At the DFT-PBE level, a neutral tellurium antisite on the sulfur site (site 1 of 2) in Ge$_2$STe in Cm (32-atom cell) shows a theoretical widest gap near the Fermi level of 0.325 eV and a theoretical gap between filled and empty levels of 0.325 eV.
At the PBE0@PBE level, In$_4$GaAlP$_6$ in P1 shows a theoretical widest gap near the Fermi level of 2.595 eV and a theoretical gap between filled and empty levels of 2.595 eV.
At the DFT (LDA) level, a neutral In-on-Ga antisite (site 3 of 5) in InGa5N6 in Pm (24-atom cell) shows a theoretical widest gap near the Fermi level of 0.905 eV and a theoretical gap between filled and empty levels of 0.905 eV.
According to DFT-PBE, a neutral F vacancy (next to 1 Mg and 2 Ni) in MgNiF4 in Cmmm (24-atom cell) (remark: doubtful) has a theoretical widest gap near the Fermi level of 0.461 eV.
As measured, undoped HgIn2S4 (spinel, Fd-3m) has a band gap of 2.0 eV (300 K, direct, optical). At the DFT (r2SCAN) level, Si substituting for In in HgIn2S4 in I41/amd (1 in 8) shows a theoretical widest gap near the Fermi level of 0.604 eV and a theoretical gap between filled and empty levels of 0.000 eV.
According to DFT-PBE, a neutral vacancy on the tin sublattice in SnSiO$_4$ in C222$_1$ (24-atom cell) (remark: doubtful: the cell isn't fully relaxed) has a theoretical widest gap near the Fermi level of 1.843 eV and a theoretical gap between filled and empty levels of 0.220 eV.
According to HSE06@PBE, LiBSiO$_4$ in I-4 has a theoretical widest gap near the Fermi level of 8.476 eV and a theoretical gap between filled and empty levels of 8.476 eV.
Measurements on undoped Si3N4 (amorphous) find a band gap of 5.0 eV (stoichiometric). At the GFN1-xTB (tight binding) level, an indium substitutional on silicon in willemite-II trisilicon tetranitride (1 in 12) shows a theoretical widest gap near the Fermi level of 2.485 eV and a theoretical gap between filled and empty levels of 0.000 eV.